Calculated properties

compound & case & functional & remark & infrared band strength per cell for out-of-plane polarisation [km/mol] \\
\hline
hydrogen-terminated silicon (111) with one hydrogen atom on every surface atom & band of the bend of SiH bonded to three Si (mixed with the symmetric Si-C stretch of CH3 bonded to Si; 9 modes per cell) at the reacting site after the step Si-H* + SiMe3(NMe2) → Si-SiMe3* + HNMe2, 1.2 nm² surface cell & DFT (PBEsol) & not checked against measurements; the product may have lower forms & 4.7 \\
amorphous SiO$_{2}$ surface model (OH coverage = 4.1 nm⁻²) & band of the antisymmetric C-H stretch of CH2 bonded to two C (mixed with the antisymmetric C-H stretch of CH2 bonded to C and Si; one mode per cell) at the reacting site after the step O-H* + Si(nPr)(OMe)3 → O-Si(nPr)(OMe)2* + MeOH, 1.5 nm² surface cell & rev-vdW-DF2 & not checked against measurements; one small patch, and a learned potential made the glass; the product may have lower forms & 3.5 \\
β-Si$_{3}$N$_{4}$(0001) surface terminated with 6.0 NH$_{2}$ and 6.0 NH per nm² & band of the wag of NH2 bonded to Mo (mixed with the Mo-N stretch of NH2 bonded to Mo; one mode per cell) at the reacting site after the step N-MoCl4* + NH3 → N-MoCl3(NH2)* + HCl (earlier: MoCl5 binds at N-H and loses Cl as HCl; one surface proton had also moved), 1.5 nm² surface cell & DFT (PBEsol) & not checked against measurements; the product may have lower forms; less sure, as it couples to atoms that were held & 8.7 \\